{"compound": "PtF3", "space_group": "P321", "method": "r²SCAN", "average DOS within approximately ±0.4 eV of the Fermi level [states/eV per atom]": 0.368}
{"compound": "Fe4ZnGa", "space_group": "C2/m", "system": "(110) surface plane, 14.0 Å thin film", "method": "HSE06", "magnetic moment per atom [μB per atom]": 1.84}